Simulation summary

With scalar-relativistic PBE0, we obtain for the fluorine–indium neutral-atom pair in isolation (energies in the center-of-mass system, classical scattering by the repulsive branch of the lowest state identified) (remark: not checked against measurements) a momentum transfer cross-section σ_mt at a collision energy of 100 eV of 3.19 Å², a momentum transfer cross-section σ_mt at a collision energy of 300 eV of 1.87 Å², a momentum transfer cross-section σ_mt at a collision energy of 1000 eV of 0.932 Å² and a momentum transfer cross-section σ_mt at a collision energy of 3000 eV of 0.432 Å². Calculations on an isolated pair of neutral B and W atoms (lowest electronic state found, classical scattering by the repulsive part of the potential, by centre-of-mass energy) with scalar-relativistic LDA (remark: not checked against measurements) yield a momentum transfer cross-section σ_mt at a collision energy of 100 eV of 2.46 Å², a momentum transfer cross-section σ_mt at a collision energy of 300 eV of 1.46 Å², a momentum transfer cross-section σ_mt at a collision energy of 1000 eV of 0.707 Å² and a momentum transfer cross-section σ_mt at a collision energy of 3000 eV of 0.323 Å². With scalar-relativistic LDA, we obtain for the carbon–gallium neutral-atom pair in isolation (energies in the center-of-mass system, classical scattering by the repulsive branch of the lowest state identified) (remark: not checked against measurements) a momentum transfer cross-section σ_mt at a collision energy of 100 eV of 2.08 Å², a momentum transfer cross-section σ_mt at a collision energy of 300 eV of 1.15 Å², a momentum transfer cross-section σ_mt at a collision energy of 1000 eV of 0.544 Å² and a momentum transfer cross-section σ_mt at a collision energy of 3000 eV of 0.226 Å². With scalar-relativistic MP2, we obtain for the zinc–silver neutral-atom pair in isolation (energies in the center-of-mass system, classical scattering by the repulsive branch of the lowest state identified) (remark: not checked against measurements) a momentum transfer cross-section σ_mt at a collision energy of 100 eV of 4.36 Å². With scalar-relativistic CCSD(T), we obtain for an isolated pair of neutral N and As atoms (lowest electronic state found, classical scattering by the repulsive part of the potential, by centre-of-mass energy) (remark: not checked against measurements; less sure, as one determinant describes the pair poorly) a momentum transfer cross-section σ_mt at a collision energy of 1000 eV of 0.629 Å² and a momentum transfer cross-section σ_mt at a collision energy of 3000 eV of 0.275 Å². Calculations on the lutetium–thallium neutral-atom pair in isolation (energies in the center-of-mass system, classical scattering by the repulsive branch of the lowest state identified) with scalar-relativistic PBE0 (remark: not checked against measurements) yield a momentum transfer cross-section σ_mt at a collision energy of 100 eV of 5.79 Å², a momentum transfer cross-section σ_mt at a collision energy of 300 eV of 3.75 Å², a momentum transfer cross-section σ_mt at a collision energy of 1000 eV of 2.22 Å² and a momentum transfer cross-section σ_mt at a collision energy of 3000 eV of 1.30 Å². Calculations on an isolated pair of neutral F and Se atoms (lowest electronic state found, classical scattering by the repulsive part of the potential, by centre-of-mass energy) with scalar-relativistic CCSD(T) (remark: not checked against measurements) yield a momentum transfer cross-section σ_mt at a collision energy of 100 eV of 2.58 Å², a momentum transfer cross-section σ_mt at a collision energy of 300 eV of 1.59 Å², a momentum transfer cross-section σ_mt at a collision energy of 1000 eV of 0.754 Å² and a momentum transfer cross-section σ_mt at a collision energy of 3000 eV of 0.339 Å². Calculations on the tellurium–platinum neutral-atom pair in isolation (energies in the center-of-mass system, classical scattering by the repulsive branch of the lowest state identified) with scalar-relativistic ωB97M-V (remark: not checked against measurements) yield a momentum transfer cross-section σ_mt at a collision energy of 100 eV of 5.71 Å², a momentum transfer cross-section σ_mt at a collision energy of 300 eV of 3.82 Å², a momentum transfer cross-section σ_mt at a collision energy of 1000 eV of 2.21 Å² and a momentum transfer cross-section σ_mt at a collision energy of 3000 eV of 1.25 Å². Calculations on the strontium–lead neutral-atom pair in isolation (energies in the center-of-mass system, classical scattering by the repulsive branch of the lowest state identified) with scalar-relativistic Hartree-Fock (remark: not checked against measurements) yield a momentum transfer cross-section σ_mt at a collision energy of 100 eV of 5.93 Å², a momentum transfer cross-section σ_mt at a collision energy of 300 eV of 3.65 Å², a momentum transfer cross-section σ_mt at a collision energy of 1000 eV of 2.05 Å² and a momentum transfer cross-section σ_mt at a collision energy of 3000 eV of 1.12 Å². Calculations on an isolated pair of neutral Al and Se atoms (lowest electronic state found, classical scattering by the repulsive part of the potential, by centre-of-mass energy) with scalar-relativistic MP2 (remark: not checked against measurements; the basis may hold a barely bound electron too tightly) yield a momentum transfer cross-section σ_mt at a collision energy of 1000 eV of 0.951 Å² and a momentum transfer cross-section σ_mt at a collision energy of 3000 eV of 0.436 Å². With scalar-relativistic MP2, we obtain for the ruthenium–osmium neutral-atom pair in isolation (energies in the center-of-mass system, classical scattering by the repulsive branch of the lowest state identified) (remark: not checked against measurements; far from CCSD(T), as second order isn't enough) a momentum transfer cross-section σ_mt at a collision energy of 100 eV of 4.77 Å². With scalar-relativistic LDA, we obtain for the potassium–rhodium neutral-atom pair in isolation (energies in the center-of-mass system, classical scattering by the repulsive branch of the lowest state identified) (remark: not checked against measurements) a momentum transfer cross-section σ_mt at a collision energy of 100 eV of 3.75 Å², a momentum transfer cross-section σ_mt at a collision energy of 300 eV of 2.38 Å², a momentum transfer cross-section σ_mt at a collision energy of 1000 eV of 1.31 Å² and a momentum transfer cross-section σ_mt at a collision energy of 3000 eV of 0.645 Å². With scalar-relativistic ωB97M-V, we obtain for the yttrium–tin neutral-atom pair in isolation (energies in the center-of-mass system, classical scattering by the repulsive branch of the lowest state identified) (remark: not checked against measurements) a momentum transfer cross-section σ_mt at a collision energy of 100 eV of 5.41 Å², a momentum transfer cross-section σ_mt at a collision energy of 300 eV of 3.33 Å², a momentum transfer cross-section σ_mt at a collision energy of 1000 eV of 1.85 Å² and a momentum transfer cross-section σ_mt at a collision energy of 3000 eV of 0.981 Å². Calculations on an isolated pair of neutral Ne and I atoms (lowest electronic state found, classical scattering by the repulsive part of the potential, by centre-of-mass energy) with scalar-relativistic LDA (remark: not checked against measurements) yield a momentum transfer cross-section σ_mt at a collision energy of 100 eV of 3.46 Å², a momentum transfer cross-section σ_mt at a collision energy of 300 eV of 2.11 Å², a momentum transfer cross-section σ_mt at a collision energy of 1000 eV of 1.04 Å² and a momentum transfer cross-section σ_mt at a collision energy of 3000 eV of 0.487 Å². With scalar-relativistic MP2, we obtain for the rhodium–cesium neutral-atom pair in isolation (energies in the center-of-mass system, classical scattering by the repulsive branch of the lowest state identified) (remark: not checked against measurements; less sure, as one determinant describes the pair poorly; far from CCSD(T), as second order isn't enough) a momentum transfer cross-section σ_mt at a collision energy of 300 eV of 3.52 Å², a momentum transfer cross-section σ_mt at a collision energy of 1000 eV of 2.01 Å² and a momentum transfer cross-section σ_mt at a collision energy of 3000 eV of 1.09 Å². Calculations on an isolated pair of neutral Mg and Hg atoms (lowest electronic state found, classical scattering by the repulsive part of the potential, by centre-of-mass energy) with scalar-relativistic ωB97M-V (remark: not checked against measurements) yield a momentum transfer cross-section σ_mt at a collision energy of 100 eV of 4.06 Å², a momentum transfer cross-section σ_mt at a collision energy of 300 eV of 2.45 Å², a momentum transfer cross-section σ_mt at a collision energy of 1000 eV of 1.25 Å² and a momentum transfer cross-section σ_mt at a collision energy of 3000 eV of 0.623 Å².